Computed values

With LDA, we obtain for W₄BO (I4̄m2) a density of states within about 0.2 eV of the Fermi level of 0.462 states/eV per atom.
With BLYP, we obtain for neutral oxygen in an interstitial position in HfWN₂ (P6̄m2) (36-atom cell) a density of states within about 0.4 eV of the Fermi level of 0.167 states/eV per atom.
With PET-OMat-S (machine-learned potential), we obtain for the (001) surface of pyrite-type PtP2 (Pa-3) (8.5 Å film) a surface energy of 1.3 J/m².
With r2SCAN, we obtain for arsenic incorporated on the silicon sublattice (5-fold site) in CaIn₂Si₂ (P2) (1 in 12) (remark: doubtful: it includes the strain energy of another functional's geometry) a substitution energy of -1.1 eV.
With PBE, we obtain for Ta₃CP₂ (R32) (remark: doubtful) a density of states within about 0.4 eV of the Fermi level of 0.561 states/eV per atom.
Calculations on gallium incorporated on the silicon sublattice in zinc silicate-II (1 in 4) with LDA (remark: doubtful) yield a net spin moment of the cell of 1 μB.
With PBEsol, we obtain for a (010) slab of gold monoselenide (C2/m) (5.6 Å film) a surface energy of 0.8 J/m².
Calculations on MnReGe2 (P21) with PBEsol yield a net magnetic moment of 0.5 μB per atom.
Calculations on PbCl2-type barium iodide with HSE06@PBE yield a calculated band gap of 4.4 eV.
With PBEsol, we obtain for a (101̄0) slab of InVC₂ (P6₃mc) (8.9 Å film) an ionization potential of 4.9 eV.
With LDA, we obtain for a (101̄0) slab of indium bismuthide (P6₃/mmc) (14.4 Å film) (remark: doubtful: it includes the strain energy of another functional's geometry) a surface energy of 0.3 J/m².
Calculations on Ti₂HfCN₂ (I4/mmm) with PBE yield a volume of 11 Å³ per atom.
With PBEsol, we obtain for a (0001) slab of ilmenite magnesium metastannate (18.8 Å film) an electron affinity of 3.3 eV.
Calculations on carbon incorporated on the nitrogen sublattice (next to 3 In and 3 Sc) in Sc₂InN₃ (P3̄m1) (1 in 12) with MACE-MPA-0 (machine-learned potential) yield a substitution energy of 2.6 eV.
With PET-OMat-S (machine-learned potential), we obtain for Ca₂Cu (Pnma) a volume of 30 Å³ per atom.
With PBEsol+U, we obtain for a (001) slab of TiGe₂O₆ (C2) (17.3 Å film) an ionization potential of 8.0 eV.